Ti5Si3 (P6_3/mcm, hexagonal), randomly distributed Si vacancies, 17% Si-site defects, equivalent to 6.2 in every 100 lattice sites, spins initialized ferromagnetically | GGA-PBEsol (remark: relaxed without spin) | shortest distance from Si to the nearest Si: 2.77 Å | shortest distance from Si to the nearest Ti: 2.47 Å | shortest distance from Ti to the nearest Ti: 2.40 Å